{"formula": "AuAg4In", "sg": "P3m1", "case": "(11-20) face, 4.4 Å film", "xc": "PBEsol", "remark": "doubtful", "density of states within about 0.2 eV of the Fermi energy [states/eV per atom]": 0.374}
{"formula": "TiNb2Mo3", "sg": "Amm2", "xc": "PBEsol", "density of states within about 0.2 eV of the Fermi energy [states/eV per atom]": 0.967, "VRH shear modulus G [GPa]": 66.10, "VRH-averaged elastic modulus E [GPa]": 179.7, "Voigt-Reuss-Hill Poisson ratio ν_VRH": 0.359, "speed of sound (longitudinal, polycrystalline) [km/s]": 5.778, "polycrystalline transverse sound velocity [km/s]": 2.711}